Relaxed structures from a DFT study of these cases:
- tetrakis(dimethylamido)hafnium adsorbed on a full inhibitor layer of butanethiol (bound by BuSH + OH* → C4H9S* + H2O; 5.5 per nm²) on hydroxylated wurtzite ZnO(0001), with 5.6 bridging OH per nm²
- the reaction [C4H9S]* + Hf(NMe2)4 → NMe2* + [C4H9S]Hf(NMe2)3 (Hf(NMe2)4 = tetrakis(dimethylamido)hafnium) at a full inhibitor layer of butanethiol (bound by BuSH + OH* → C4H9S* + H2O; 5.5 per nm²) on hydroxylated wurtzite ZnO(0001), with 5.6 bridging OH per nm²
- the reaction Hf(NMe2)4 → Hf(NMe2)3* + NMe2* (Hf(NMe2)4 = tetrakis(dimethylamido)hafnium) at a full inhibitor layer of butanethiol (bound by BuSH + OH* → C4H9S* + H2O; 5.5 per nm²) on hydroxylated wurtzite ZnO(0001), with 5.6 bridging OH per nm²
- tetrakis(dimethylamido)hafnium adsorbed on a full inhibitor layer of butanethiol (bound by BuSH + OH* → C4H9S* + H2O; 5.5 per nm²), less one molecule per cell, on hydroxylated wurtzite ZnO(0001), with 5.6 bridging OH per nm²
- the reaction Hf(NMe2)4 → Hf(NMe2)3* + NMe2* (Hf(NMe2)4 = tetrakis(dimethylamido)hafnium) at a full inhibitor layer of butanethiol (bound by BuSH + OH* → C4H9S* + H2O; 5.5 per nm²), less one molecule per cell, on hydroxylated wurtzite ZnO(0001), with 5.6 bridging OH per nm²
- the reaction O-H* + Hf(NMe2)4 → O-Hf(NMe2)3* + HNMe2 (Hf(NMe2)4 = tetrakis(dimethylamido)hafnium) at a full inhibitor layer of butanethiol (bound by BuSH + OH* → C4H9S* + H2O; 5.5 per nm²), less one molecule per cell, on hydroxylated wurtzite ZnO(0001), with 5.6 bridging OH per nm²
- the reaction [C4H9S]* + Hf(NMe2)4 → NMe2* + [C4H9S]Hf(NMe2)3 (Hf(NMe2)4 = tetrakis(dimethylamido)hafnium) at a full inhibitor layer of butanethiol (bound by BuSH + OH* → C4H9S* + H2O; 5.5 per nm²), less one molecule per cell, on hydroxylated wurtzite ZnO(0001), with 5.6 bridging OH per nm²

They can include metastable forms and reference structures, such as a clean host or a free molecule. Learned potentials proposed many of the starting structures, and made any amorphous part.

A slab (C28H72O65S7Zn64), relaxed in r2SCAN+rVV10 with the first 72 atoms held:
236
Lattice="12.9027 0 0 -6.4513 11.174 0 0 0 30" pbc="T T F"
H -0.041 1.796 6
H 6.411 1.796 6
H -1.653 4.59 6
H 4.798 4.59 6
H -3.266 7.383 6
H 3.185 7.383 6
H -4.879 10.177 6
H 1.572 10.177 6
O -0.044 1.796 6.964
O 3.194 1.811 6.997
O 6.407 1.796 6.964
O 9.645 1.811 6.997
O -1.657 4.589 6.964
O 1.581 4.605 6.997
O 4.794 4.589 6.964
O 8.033 4.605 6.997
O -3.27 7.383 6.964
O -0.032 7.398 6.997
O 3.182 7.383 6.964
O 6.42 7.398 6.997
O -4.883 10.176 6.964
O -1.644 10.192 6.997
O 1.569 10.176 6.964
O 4.807 10.192 6.997
Zn 4.696 0.817 7.592
Zn 11.148 0.817 7.592
Zn 1.662 0.919 7.625
Zn 8.113 0.919 7.625
Zn 3.084 3.61 7.592
Zn 9.535 3.61 7.592
Zn 0.049 3.712 7.625
Zn 6.5 3.712 7.625
Zn 1.471 6.404 7.592
Zn 7.922 6.404 7.592
Zn -1.564 6.506 7.625
Zn 4.887 6.506 7.625
Zn -0.142 9.197 7.592
Zn 6.309 9.197 7.592
Zn -3.177 9.299 7.625
Zn 3.275 9.299 7.625
O 1.54 0.836 9.559
O 7.991 0.836 9.559
O 4.808 0.884 9.586
O 11.26 0.884 9.586
O -0.073 3.629 9.559
O 6.379 3.629 9.559
O 3.196 3.677 9.586
O 9.647 3.677 9.586
O -1.686 6.423 9.559
O 4.766 6.423 9.559
O 1.583 6.471 9.586
O 8.034 6.471 9.586
O -3.298 9.216 9.559
O 3.153 9.216 9.559
O -0.03 9.264 9.586
O 6.421 9.264 9.586
Zn 3.163 1.796 10.166
Zn 9.615 1.796 10.166
Zn 1.551 4.59 10.166
Zn 8.002 4.59 10.166
Zn -0.062 7.383 10.166
Zn 6.389 7.383 10.166
Zn -1.675 10.177 10.166
Zn 4.776 10.177 10.166
Zn -0.034 1.787 10.272
Zn 6.417 1.787 10.272
Zn -1.647 4.58 10.272
Zn 4.804 4.58 10.272
Zn -3.26 7.374 10.272
Zn 3.191 7.374 10.272
Zn -4.873 10.168 10.272
Zn 1.578 10.168 10.272
O 9.652 1.833 12.139
O 1.525 4.522 12.139
O -0.03 7.402 12.131
O 4.766 10.114 12.14
O -1.673 10.18 12.145
O 6.384 1.737 12.207
O -0.05 1.794 12.224
O 3.144 1.796 12.155
O -1.668 4.588 12.222
O 4.815 4.63 12.204
O 8.008 4.599 12.157
O -3.292 7.346 12.212
O 3.177 7.383 12.223
O 6.386 7.38 12.164
O -4.841 10.213 12.212
O 1.567 10.176 12.227
Zn 11.227 0.81 12.746
Zn 1.549 6.394 12.737
Zn 4.722 0.847 12.842
Zn 8.066 0.889 12.785
Zn 6.414 3.626 12.758
Zn 3.188 3.666 12.767
Zn -1.626 6.472 12.797
Zn -3.244 9.22 12.831
Zn -0.087 9.248 12.823
Zn 6.43 9.256 12.771
Zn 1.561 0.888 12.905
Zn -0.076 3.65 12.896
Zn 9.601 3.676 12.854
Zn 7.973 6.447 12.865
Zn 4.792 6.48 12.893
Zn 3.168 9.24 12.892
O 11.236 0.671 14.679
O 8.181 0.956 14.73
O 6.416 3.486 14.68
O 3.314 3.737 14.709
O 1.574 6.244 14.671
O -1.516 6.52 14.728
O 6.568 9.32 14.715
O 4.64 0.896 14.82
O 9.573 3.718 14.849
O -3.189 9.117 14.757
O -0.1 9.262 14.798
O 1.503 0.932 14.898
O -0.172 3.641 14.886
O 4.741 6.513 14.881
O 7.922 6.459 14.864
O 3.085 9.246 14.882
Zn 6.413 1.657 15.328
Zn 9.771 1.833 15.43
Zn 1.584 4.45 15.417
Zn 4.918 4.606 15.407
Zn -3.228 7.3 15.448
Zn 0.089 7.39 15.393
Zn 4.843 10.05 15.444
Zn -4.731 10.198 15.425
Zn 1.477 10.288 15.366
Zn -0.19 1.746 15.508
Zn 3.124 1.926 15.516
Zn 7.905 4.565 15.499
Zn -1.719 4.707 15.499
Zn 3.046 7.343 15.483
Zn 6.373 7.499 15.508
Zn -1.648 10.244 15.641
O 6.563 0.094 16.643
S 11.172 1.549 17.329
S 1.955 3.063 17.333
S 6.379 4.31 17.297
S -2.919 5.808 17.295
S 1.504 7.286 17.307
S 5.184 8.581 17.31
S -3.321 9.961 17.345
H 6.669 0.264 17.583
H 2.24 9.526 17.834
H 3.38 4.932 17.947
H -1.403 7.524 18.088
H 0.512 9.287 18.163
H 6.556 10.352 18.225
H -0.964 3.633 18.257
C 1.504 8.842 18.271
H 4.629 1.191 18.353
H 7.18 6.313 18.351
C 3.029 4.038 18.466
C -1.831 6.622 18.531
C -1.622 2.84 18.621
H 7.219 8.755 18.586
C 6.299 9.343 18.557
H 2.268 0.589 18.697
H 10.282 3.263 18.749
H 3.903 3.43 18.706
C 6.483 5.529 18.657
H -1.008 5.94 18.756
H 5.496 5.981 18.773
C -3.404 11.01 18.843
C 4.369 0.509 19.171
H -1.292 10.921 19.209
H 1.426 5.071 19.439
H -3.441 7.631 19.518
C 2.27 4.431 19.72
C 1.825 8.61 19.734
H -3.713 10.348 19.655
H -0.065 1.908 19.753
H 7.96 4.477 19.802
C -2.61 6.967 19.786
H 2.83 8.182 19.819
C -1.086 2.272 19.922
C 6.951 4.882 19.949
C 5.641 9.387 19.924
H 4.738 10.006 19.87
H 1.129 7.869 20.141
H 11.218 1.403 20.221
H 1.848 3.536 20.192
H 6.304 4.029 20.185
H -3.055 6.053 20.198
H 3.569 6.061 20.225
H 5.315 8.378 20.204
H 2.47 10.619 20.157
H -1.34 8.575 20.439
H 0.755 10.354 20.404
C 4.339 1.272 20.496
H 3.503 1.979 20.485
C 1.742 9.897 20.547
H 5.25 1.876 20.57
H -0.522 4.189 20.722
C 3.166 5.165 20.71
H -5.999 10.943 20.707
C -1.735 7.633 20.841
H 7.562 6.735 20.859
C -1.088 3.307 21.042
H 4.029 4.534 20.954
H -0.865 6.996 21.041
H 7.49 9.318 21.012
C 6.583 9.934 20.991
C 6.948 5.865 21.116
H 10.787 3.647 21.215
H 5.929 6.242 21.265
C 4.228 0.374 21.723
H -3.161 10.989 21.733
H 1.569 6.182 21.768
H -1.406 10.821 21.752
C 2.435 5.551 21.988
H -3.363 8.518 21.969
C 1.984 9.654 22.03
C -2.484 7.891 22.141
H 0.525 2.411 22.179
H 2.942 9.151 22.188
C -0.502 2.757 22.334
H 8.48 4.873 22.285
C 7.455 5.234 22.405
H 1.204 9.013 22.45
C 5.952 9.962 22.375
H 5.045 10.573 22.377
H 2.072 4.664 22.513
H 4.27 0.958 22.644
H -2.831 6.953 22.58
H 1.997 10.585 22.599
H -1.083 1.903 22.694
H 6.838 4.379 22.69
H 3.082 6.105 22.672
H 5.673 8.956 22.697
H -1.857 8.396 22.878
H -0.485 3.509 23.125
H 6.634 10.377 23.12
H 7.447 5.945 23.233

A slab (C36H96HfN4O65S7Zn64), relaxed in r2SCAN+rVV10 with the first 72 atoms held:
273
Lattice="12.9027 0 0 -6.4513 11.174 0 0 0 35" pbc="T T F"
H -0.041 1.796 6
H 6.411 1.796 6
H -1.653 4.59 6
H 4.798 4.59 6
H -3.266 7.383 6
H 3.185 7.383 6
H -4.879 10.177 6
H 1.572 10.177 6
O -0.044 1.796 6.964
O 3.194 1.811 6.997
O 6.407 1.796 6.964
O 9.645 1.811 6.997
O -1.657 4.589 6.964
O 1.581 4.605 6.997
O 4.794 4.589 6.964
O 8.033 4.605 6.997
O -3.27 7.383 6.964
O -0.032 7.398 6.997
O 3.182 7.383 6.964
O 6.42 7.398 6.997
O -4.883 10.176 6.964
O -1.644 10.192 6.997
O 1.569 10.176 6.964
O 4.807 10.192 6.997
Zn 4.696 0.817 7.592
Zn 11.148 0.817 7.592
Zn 1.662 0.919 7.625
Zn 8.113 0.919 7.625
Zn 3.084 3.61 7.592
Zn 9.535 3.61 7.592
Zn 0.049 3.712 7.625
Zn 6.5 3.712 7.625
Zn 1.471 6.404 7.592
Zn 7.922 6.404 7.592
Zn -1.564 6.506 7.625
Zn 4.887 6.506 7.625
Zn -0.142 9.197 7.592
Zn 6.309 9.197 7.592
Zn -3.177 9.299 7.625
Zn 3.275 9.299 7.625
O 1.54 0.836 9.559
O 7.991 0.836 9.559
O 4.808 0.884 9.586
O 11.26 0.884 9.586
O -0.073 3.629 9.559
O 6.379 3.629 9.559
O 3.196 3.677 9.586
O 9.647 3.677 9.586
O -1.686 6.423 9.559
O 4.766 6.423 9.559
O 1.583 6.471 9.586
O 8.034 6.471 9.586
O -3.298 9.216 9.559
O 3.153 9.216 9.559
O -0.03 9.264 9.586
O 6.421 9.264 9.586
Zn 3.163 1.796 10.166
Zn 9.615 1.796 10.166
Zn 1.551 4.59 10.166
Zn 8.002 4.59 10.166
Zn -0.062 7.383 10.166
Zn 6.389 7.383 10.166
Zn -1.675 10.177 10.166
Zn 4.776 10.177 10.166
Zn -0.034 1.787 10.272
Zn 6.417 1.787 10.272
Zn -1.647 4.58 10.272
Zn 4.804 4.58 10.272
Zn -3.26 7.374 10.272
Zn 3.191 7.374 10.272
Zn -4.873 10.168 10.272
Zn 1.578 10.168 10.272
O 1.521 4.516 12.121
O -0.071 7.425 12.125
O 6.397 7.386 12.134
O 4.787 10.157 12.125
O 6.404 1.749 12.22
O -0.051 1.818 12.225
O 3.196 1.789 12.175
O 9.596 1.816 12.173
O -1.672 4.546 12.229
O 4.823 4.582 12.211
O 7.98 4.571 12.171
O -3.304 7.332 12.194
O 3.205 7.375 12.185
O -4.845 10.219 12.189
O -1.66 10.201 12.17
O 1.555 10.206 12.288
Zn 1.545 6.403 12.62
Zn 11.218 0.853 12.748
Zn 6.434 9.253 12.741
Zn 3.168 3.668 12.797
Zn -1.653 6.435 12.759
Zn 4.824 6.446 12.826
Zn 7.961 6.426 12.846
Zn -3.257 9.215 12.753
Zn -0.099 9.249 12.838
Zn 3.208 9.231 12.792
Zn 1.575 0.9 12.856
Zn 4.785 0.873 12.923
Zn 8.023 0.941 12.949
Zn 6.409 3.602 12.892
Zn 9.578 3.67 12.886
Zn -0.052 3.666 12.954
O 1.569 6.371 14.515
O 11.192 0.733 14.684
O 3.23 3.732 14.739
O -1.588 6.467 14.684
O -3.237 9.087 14.669
O 6.546 9.31 14.667
O 1.534 0.899 14.819
O 6.379 3.448 14.822
O 4.785 6.493 14.781
O 7.898 6.465 14.817
O 3.163 9.173 14.773
O 4.8 0.84 14.929
O -0.11 3.674 14.941
O 9.523 3.703 14.891
O -0.093 9.241 14.924
O 8.076 0.918 14.978
Zn 1.575 10.199 15.096
Zn 0.038 7.285 15.274
Zn 3.095 7.269 15.288
Zn 4.822 4.608 15.422
Zn -3.276 7.285 15.41
Zn 4.863 10.112 15.391
Zn -4.783 10.186 15.396
Zn -0.109 1.742 15.51
Zn 3.218 1.839 15.483
Zn 9.757 1.848 15.511
Zn -1.725 4.662 15.518
Zn 6.356 7.49 15.494
Zn -1.79 10.15 15.514
Zn 1.609 4.468 15.645
Zn 7.84 4.614 15.573
Zn 6.395 1.765 15.924
H 1.966 9.078 17.024
S 1.454 6.321 17.096
S -3.037 5.791 17.215
S 5.096 8.676 17.197
S 2.145 2.562 17.346
S 6.164 4.681 17.302
S -3.409 9.805 17.282
S 11.369 1.597 17.352
H 2.507 10.735 17.508
H -0.372 8.47 17.587
H 0.247 10.852 17.709
O 6.486 1.358 17.788
C 2.003 9.819 17.835
H 8.301 2.85 18.031
N 0.682 10.148 18.337
H -2.287 7.674 18.444
H 6.383 10.363 18.358
H 0.066 2.927 18.471
H -1.506 3.725 18.519
H 5.563 6.697 18.468
C -0.219 9.03 18.517
H 3.598 3.997 18.631
H -1.168 6.308 18.598
C -2.213 6.606 18.635
H 2.634 9.381 18.603
C 6.022 9.368 18.625
H 4.107 2.325 18.719
C -0.997 2.769 18.656
C 6.248 5.876 18.679
H 7.266 6.283 18.664
H 2.027 0.181 18.783
C 3.232 2.979 18.763
H 6.881 8.713 18.777
H -1.183 9.414 18.84
H 3.779 0.237 18.919
C 8.597 3.366 18.946
H 8.258 4.399 18.86
H 1.38 4.876 18.948
C 1.425 5.961 18.884
C -3.53 10.737 18.857
H 9.683 3.391 18.994
H 3.533 6.217 19.078
H 0.502 6.352 19.307
H 0.147 8.329 19.267
H 2.595 7.631 19.434
C 2.626 6.554 19.586
Hf 7.147 0.947 19.705
H 4.359 10.164 19.728
H 4.615 8.432 19.909
H -4.342 9.041 19.904
C 5.128 9.396 19.857
H 1.849 1.917 20.028
C -1.223 2.183 20.039
H 4.866 4.994 20.046
C 5.93 5.23 20.019
C -2.833 6.262 19.975
H -3.835 6.7 20.033
H -0.616 1.274 20.131
H 10.641 1.862 20.137
N 8.037 2.724 20.114
C 2.456 2.827 20.061
H 1.748 3.65 20.144
H 6.447 4.274 20.111
H -2.961 5.185 20.051
C -3.585 9.815 20.065
H -2.638 9.284 20.164
H 1.342 9.053 20.459
N 2.119 10.981 20.775
H 3.043 9.071 20.902
H 0.184 3.477 21.002
H -1.448 4.07 21.045
H -0.987 6.298 21.041
H 5.71 7.099 21.013
H 6.853 9.051 21.041
C -0.847 3.162 21.149
C 2.73 6.251 21.082
H 7.32 6.454 21.115
C -1.982 6.73 21.148
H -1.842 7.813 21.114
C 2.084 9.568 21.058
C 5.926 9.614 21.143
H 3.954 1.902 21.227
H 8.15 4.498 21.23
H 3.121 5.244 21.218
C 6.262 6.173 21.169
H -0.681 9.825 21.156
H 6.22 10.664 21.206
N 5.828 0.768 21.309
C 3.334 2.792 21.293
C 8.456 3.449 21.288
H 4.04 3.625 21.276
H -4.79 11.136 21.254
H 9.548 3.459 21.385
C -3.864 10.569 21.36
H 3.375 0.134 21.501
H 3.485 6.921 21.5
H 10.447 0.204 21.688
H 0.759 5.557 21.666
H 0.931 7.312 21.735
C 9.38 0.427 21.802
H 9.288 1.501 21.786
C 1.451 6.368 21.9
C -0.664 10.62 21.907
H 5.926 2.74 22.058
H 1.831 9.374 22.112
H 8.046 3.03 22.204
C 5.914 1.711 22.41
H 4.871 8.197 22.43
C -2.558 6.33 22.501
H -4.721 8.902 22.476
C 5.279 9.207 22.468
H -1.554 10.501 22.533
C -0.984 2.61 22.563
C 2.543 2.817 22.591
H -2.586 5.244 22.614
C 5.958 5.634 22.561
H -3.579 6.699 22.623
C -3.948 9.665 22.583
H 0.201 10.444 22.56
H -0.463 1.654 22.662
H 1.892 1.943 22.671
H 1.907 3.703 22.659
H 4.905 5.366 22.668
H 9.089 0.083 22.811
H 10.877 2.443 22.84
H 6.548 4.744 22.783
H -3.008 9.138 22.753
H 4.471 9.866 22.769
H 6.813 1.537 23.025
H 1.677 6.3 22.966
H 5.054 1.601 23.088
H -0.552 3.298 23.292
H 6.188 6.379 23.326
H -1.959 6.733 23.321
H 6.028 9.224 23.263
H 3.202 2.82 23.462
H -4.171 10.241 23.484

A slab (C34H89HfN3O65S7Zn64), relaxed in r2SCAN+rVV10 with the first 72 atoms held:
263
Lattice="12.9027 0 0 -6.4513 11.174 0 0 0 35" pbc="T T F"
H -0.041 1.796 6
H 6.411 1.796 6
H -1.653 4.59 6
H 4.798 4.59 6
H -3.266 7.383 6
H 3.185 7.383 6
H -4.879 10.177 6
H 1.572 10.177 6
O -0.044 1.796 6.964
O 3.194 1.811 6.997
O 6.407 1.796 6.964
O 9.645 1.811 6.997
O -1.657 4.589 6.964
O 1.581 4.605 6.997
O 4.794 4.589 6.964
O 8.033 4.605 6.997
O -3.27 7.383 6.964
O -0.032 7.398 6.997
O 3.182 7.383 6.964
O 6.42 7.398 6.997
O -4.883 10.176 6.964
O -1.644 10.192 6.997
O 1.569 10.176 6.964
O 4.807 10.192 6.997
Zn 4.696 0.817 7.592
Zn 11.148 0.817 7.592
Zn 1.662 0.919 7.625
Zn 8.113 0.919 7.625
Zn 3.084 3.61 7.592
Zn 9.535 3.61 7.592
Zn 0.049 3.712 7.625
Zn 6.5 3.712 7.625
Zn 1.471 6.404 7.592
Zn 7.922 6.404 7.592
Zn -1.564 6.506 7.625
Zn 4.887 6.506 7.625
Zn -0.142 9.197 7.592
Zn 6.309 9.197 7.592
Zn -3.177 9.299 7.625
Zn 3.275 9.299 7.625
O 1.54 0.836 9.559
O 7.991 0.836 9.559
O 4.808 0.884 9.586
O 11.26 0.884 9.586
O -0.073 3.629 9.559
O 6.379 3.629 9.559
O 3.196 3.677 9.586
O 9.647 3.677 9.586
O -1.686 6.423 9.559
O 4.766 6.423 9.559
O 1.583 6.471 9.586
O 8.034 6.471 9.586
O -3.298 9.216 9.559
O 3.153 9.216 9.559
O -0.03 9.264 9.586
O 6.421 9.264 9.586
Zn 3.163 1.796 10.166
Zn 9.615 1.796 10.166
Zn 1.551 4.59 10.166
Zn 8.002 4.59 10.166
Zn -0.062 7.383 10.166
Zn 6.389 7.383 10.166
Zn -1.675 10.177 10.166
Zn 4.776 10.177 10.166
Zn -0.034 1.787 10.272
Zn 6.417 1.787 10.272
Zn -1.647 4.58 10.272
Zn 4.804 4.58 10.272
Zn -3.26 7.374 10.272
Zn 3.191 7.374 10.272
Zn -4.873 10.168 10.272
Zn 1.578 10.168 10.272
O 1.532 4.533 12.132
O -0.033 7.419 12.138
O 6.388 7.376 12.148
O 4.775 10.137 12.129
O 6.393 1.74 12.21
O -0.056 1.808 12.224
O 3.166 1.802 12.154
O 9.598 1.814 12.166
O -1.671 4.567 12.225
O 4.825 4.61 12.203
O 7.992 4.578 12.159
O -3.29 7.328 12.201
O 3.189 7.369 12.203
O -4.834 10.213 12.191
O -1.659 10.172 12.151
O 1.558 10.198 12.283
Zn 11.212 0.836 12.735
Zn 1.552 6.4 12.724
Zn 6.437 9.253 12.728
Zn 4.748 0.851 12.849
Zn 6.407 3.61 12.827
Zn 3.186 3.673 12.786
Zn 7.97 6.428 12.843
Zn -1.624 6.456 12.781
Zn -3.249 9.208 12.781
Zn 3.194 9.22 12.828
Zn 1.571 0.891 12.861
Zn 8.021 0.924 12.921
Zn -0.054 3.668 12.915
Zn 9.588 3.671 12.862
Zn 4.803 6.459 12.875
Zn -0.097 9.244 12.863
O 1.587 6.306 14.644
O 11.19 0.713 14.673
O 6.404 3.459 14.746
O 3.305 3.749 14.721
O -1.525 6.503 14.707
O -3.215 9.084 14.699
O 6.572 9.326 14.652
O 4.676 0.823 14.813
O 1.524 0.897 14.828
O 4.767 6.507 14.844
O 7.923 6.452 14.827
O 3.148 9.177 14.82
O 8.063 0.932 14.945
O -0.114 3.688 14.897
O 9.545 3.7 14.86
O -0.103 9.272 14.92
Zn 1.571 10.21 15.156
Zn 4.9 4.612 15.436
Zn -3.24 7.281 15.411
Zn 0.06 7.34 15.429
Zn 4.874 10.097 15.386
Zn -4.749 10.181 15.407
Zn -0.119 1.761 15.451
Zn 9.759 1.842 15.479
Zn 3.177 1.877 15.476
Zn 1.624 4.506 15.54
Zn 7.874 4.578 15.537
Zn -1.714 4.677 15.488
Zn 3.087 7.305 15.47
Zn 6.389 7.504 15.458
Zn -1.778 10.191 15.581
Zn 6.294 1.717 15.67
S -2.988 5.779 17.218
S 5.175 8.647 17.179
H 1.108 10.041 17.213
S 11.395 1.667 17.303
S 2.036 2.814 17.266
S 6.303 4.542 17.334
S 1.455 6.728 17.266
S -3.389 9.837 17.336
O 5.9 1.176 17.45
H 2.65 10.956 17.469
C 1.924 10.255 17.923
H 8.152 2.405 17.952
H 2.467 9.317 18.081
H -0.237 3.496 18.208
H 7.2 6.569 18.244
H 6.714 10.234 18.164
H 3.546 4.398 18.292
H -1.643 7.442 18.348
H 5.442 6.485 18.432
H 4.062 2.735 18.52
C -1.129 2.962 18.546
C 6.369 5.919 18.534
C 6.174 9.363 18.538
H 1.994 0.382 18.621
C 3.192 3.399 18.553
H -1.963 3.659 18.568
C -1.997 6.441 18.606
H 8.886 3.782 18.734
H -1.135 5.783 18.705
H 3.739 0.446 18.784
H 6.902 8.604 18.828
C -3.57 10.94 18.787
C 8.63 2.725 18.891
H 9.546 2.141 18.991
C 1.286 7.104 19.06
N 1.327 10.754 19.133
H 0.882 8.113 19.172
Hf 6.47 1.119 19.312
H 4.614 10.548 19.324
H 3.13 6.071 19.415
H 0.54 6.401 19.434
H 3.22 7.788 19.673
C 5.233 9.721 19.667
C 2.582 6.919 19.833
H -3.656 7.142 19.768
H 4.567 8.873 19.824
H 0.042 1.766 19.877
C -0.896 2.331 19.908
C 2.518 3.375 19.91
H 1.726 4.13 19.927
C -2.809 6.458 19.887
H 2.027 2.409 20.043
N 7.751 2.513 20.019
C 6.539 5.425 19.956
H -4.491 9.457 20.036
H 9.537 0.244 20.118
H 11.222 1.594 20.111
H 7.517 4.96 20.067
H 9.669 5.463 20.054
C -3.668 10.173 20.098
H 5.816 4.631 20.152
H -2.759 9.586 20.241
C 2.245 10.726 20.253
H 2.664 9.727 20.394
H -0.428 9.632 20.684
H 5.435 7.066 20.803
H 7.174 7.274 20.848
H 4.329 2.89 20.906
H -0.074 4.07 20.885
H -1.572 7.865 20.928
H 6.413 11.003 20.928
H 1.717 0.596 21.046
C -0.875 3.341 21.047
C 3.501 3.592 21.047
H -1.811 3.908 21.033
H 3.937 4.589 20.972
C 6.376 6.535 20.984
C 5.894 10.048 20.995
C -1.974 6.863 21.092
N 5.746 0.472 21.181
H -1.108 6.197 21.174
H 6.656 9.294 21.193
H 1.736 11.013 21.174
H 3.441 0.614 21.313
C 8.403 2.823 21.262
H 8.731 3.874 21.3
C 2.359 6.655 21.324
C -3.878 11.129 21.271
H 9.306 2.211 21.421
H 1.822 5.707 21.413
C -0.656 10.251 21.553
H 0.601 7.878 21.666
H 3.331 6.497 21.802
H -1.587 9.889 22.003
H 7.739 2.661 22.109
C 1.585 7.709 22.098
H 2.104 8.667 22.123
H 4.164 10.844 22.059
H 5.692 2.329 22.193
C 4.928 10.072 22.172
H -3.654 7.46 22.326
H 4.416 9.11 22.275
H 0.132 10.074 22.303
C 5.629 1.259 22.391
H 0.209 2.073 22.435
C -0.703 2.674 22.405
C 2.903 3.389 22.432
C 6.402 6.014 22.415
C -2.766 6.826 22.39
H 11.361 2.006 22.617
H 2.566 2.361 22.565
H 2.043 4.04 22.598
H 5.588 5.304 22.586
H 7.339 5.494 22.626
H -3.101 5.809 22.613
H -4.981 9.83 22.635
C -4.102 10.475 22.63
H 4.682 1.079 22.927
H -3.253 9.866 22.939
H 6.436 1.007 23.1
H 6.299 6.824 23.141
H 1.438 7.386 23.132
H 5.458 10.269 23.107
H -0.647 3.407 23.212
H 3.635 3.601 23.215
H -2.167 7.174 23.236
H 2.202 0.061 23.403
